First-principles data

O4 Ru1 (#15), -0.8% uniaxial strain along [001] by r²SCAN+D3(BJ) => E$_{strain}$ 0.166 meV/atom, uniaxial stress σ (positive in tension) -0.214 GPa
As1 In4 N3 (#215), +1.5% uniaxial strain along [111] by GFN1-xTB (tight binding) => E$_{strain}$ 0.611 meV/atom, uniaxial stress σ (positive in tension) 0.695 GPa
In1 S1 Sc1 Te2, two-dimensional (2D) nanosheet, -1% biaxial strain in its plane by GGA-PBEsol => E$_{strain}$ 2.211 meV/atom, avg. in-plane σ$_{2D}$ (tension > 0) -1.119 N/m
Al1 Ga1 Se3 (#12), -1% biaxial strain in the (001) plane by GGA-PBE => E$_{strain}$ 2.136 meV/atom, average in-plane normal stress (+ tensile, − compressive) -1.309 GPa
Al4 Tb1 Y1 (#191), +2.4% biaxial strain in the (11-20) plane, other dimensions held by MACE-MPA-0 (machine-learned potential) => E$_{strain}$ 12.20 meV/atom, average in-plane normal stress (+ tensile, − compressive) 3.670 GPa
HP3-SiS$_2$, -1.5% uniaxial strain along [100] by SevenNet-l3i5 (machine-learned potential) => E$_{strain}$ 0.570 meV/atom, uniaxial stress σ (positive in tension) -0.523 GPa
Cl6 Cs1 K1 Sn1 (#216), -0.8% uniaxial strain along [001] by rev-vdW-DF2 => E$_{strain}$ 0.087 meV/atom, uniaxial stress σ (positive in tension) -0.119 GPa
As1 Ga1 In1 Sb1 (#156), +4.5% shear strain between [0001] and [1-100] by optB88-vdW => E$_{strain}$ 3.741 meV/atom, τ$_{shear}$ 0.900 GPa
Ge1 Pd6 Si2 (#189), +3% biaxial strain in the (0001) plane, other dimensions held by r²SCAN (remark: doubtful) => E$_{strain}$ 29.47 meV/atom
Br12 Cs4 Ge1 Sn1 (#166), +3.38% shear strain between [1-100] and [0001] by GGA-PBEsol => E$_{strain}$ 0.637 meV/atom, τ$_{shear}$ 0.171 GPa
β-quartz SiO$_2$, -1% biaxial strain in the (0001) plane by Tersoff (force field) => E$_{strain}$ 0.927 meV/atom, average in-plane normal stress (+ tensile, − compressive) -1.037 GPa
Ga2AsSb (Pmm2), +2.4% biaxial strain in the (100) plane, other dimensions held by MACE-MPA-0 (machine-learned potential) => E$_{strain}$ 11.37 meV/atom, average in-plane normal stress (+ tensile, − compressive) 2.696 GPa
CdIn2Se4 (I-42m), -1.2% biaxial strain in the (001) plane by MACE-MPA-0 (machine-learned potential) => E$_{strain}$ 1.132 meV/atom, average in-plane normal stress (+ tensile, − compressive) -0.502 GPa
ZnRh2O4 (Fd-3m), +2% biaxial strain in the (001) plane by CHGNet 0.3.0 (machine-learned potential) => E$_{strain}$ 3.882 meV/atom, average in-plane normal stress (+ tensile, − compressive) 2.798 GPa
Mo2 S6 W1 (#8), +0.75% uniaxial strain along [010] by PBE+D3(BJ) => E$_{strain}$ 0.612 meV/atom, uniaxial stress σ (positive in tension) 1.625 GPa
W3MoS7Se (P3m1), +2% biaxial strain in the (0001) plane by MACE-MPA-0+D3(BJ) (machine-learned potential) => E$_{strain}$ 13.02 meV/atom, average in-plane normal stress (+ tensile, − compressive) 5.520 GPa